[GGA-PBE] Ga2CaC2 in P2/m, (110) surface plane, film thickness 7.7 Å: work function = 3.67 eV
[PBE+rVV10L] ZrSi2 in Cmcm, (001) surface plane, film thickness 11.0 Å: work function = 4.31 eV; vs observed: ZrSi2 (Cmcm): work function = 3.9 eV